Computed values

a-InGaZnO (In:Ga:Zn = 4:2:3), O atom (bonded to 1 In and 3 Zn at 1.98 to 2.18 Å), defect-free, quenched sample 1; LAK on r2SCAN geometries (remark: such values missed their lab check; a learned potential made the glass); ¹⁷O QCC (C_Q) -3.33 MHz
a-SiO$_{2}$ with a surface OH coverage of 4.1 per nm², H2 adsorbed on a full inhibitor layer of benzotriazole (bound by benzotriazole + OH* → C6H4N3* + H2O; 2.1 per nm²), 1.45 nm² cell, gas at 10 Pa; transition-state theory on r2SCAN+rVV10 (remark: this method missed its lab check on layers' densities and losses; one patch of a glass that a learned potential made; the slab has a lower form); log10 of the equilibrium site occupancy (fraction of sites) by the intact molecule at 250 °C, neglecting reactions -7.1
the gas-phase reaction BiCl3 + HF → BiFCl2 + HCl; transition-state theory on PBE0-D3(BJ) (remark: not checked against measurements; the saddle lies below the separated products; the barrier from the reactants' complex may be much higher); common logarithm of the pseudo-unimolecular rate constant in s⁻¹ at 200 °C with the co-reactant at 100 Pa -0.7; common logarithm of the pseudo-unimolecular rate constant in s⁻¹ at 300 °C with the co-reactant at 100 Pa 0.0; common logarithm of the pseudo-unimolecular rate constant in s⁻¹ at 400 °C with the co-reactant at 100 Pa 0.4
a-InGaZnO$_{4}$ (cooling rate 270 K/ps), In atom (bonded to 5 O at 2.08 to 2.38 Å), defect-free, quenched sample 7; HSE06 on r2SCAN geometries (remark: such values missed their lab check, which had only other elements; a learned potential made the glass); ¹¹⁵In NMR quadrupolar coupling parameter C_Q 235 MHz
an extra Al atom in amorphous Ru80P20, relaxed from the largest voids, mean over sites; r2SCAN (remark: not checked against measurements; a learned potential made the glass; other atoms move most in some hops); solution energy at the transition state of the lowest-barrier hop (bulk Al reference) 0.60 eV
antipolar orthorhombic (Pbca) Hf0.5Zr0.5O2 with Ce on 6.25% of the cation sites, clamped to the polar phase's (111) plane at +2% biaxial strain, in its own lowest orientation, one quasi-random Hf15Zr15Ce2O64 cell; LDA (remark: not checked against measurements); pseudocubic lattice parameter, shortest axis 5.054 Å; length of the middle pseudocubic axis 5.076 Å; pseudocubic long-axis length 5.248 Å
isolated neutral Co–In atom pair, lowest electronic state found, head-on collision, by centre-of-mass energy; scalar-relativistic PBE0 (remark: not checked against measurements); r$_{min}$ at 1 eV 1.958 Å; r$_{min}$ at 3 eV 1.832 Å; r$_{min}$ at 10 eV 1.610 Å; r$_{min}$ at 30 eV 1.369 Å; r$_{min}$ at 100 eV 1.095 Å; r$_{min}$ at 300 eV 0.846 Å
Ru$_{2}$Al$_{3}$ in I4/mmm, antisite mixing between the sublattices, long-range order parameter 0.75, where 1 is ordered and 0 random; PBEsol; typical nearest-neighbour Ru–Ru separation 2.76 Å; typical d$_{NN}$(Ru→Al) 2.49 Å; typical nearest-neighbour Al–Al separation 2.66 Å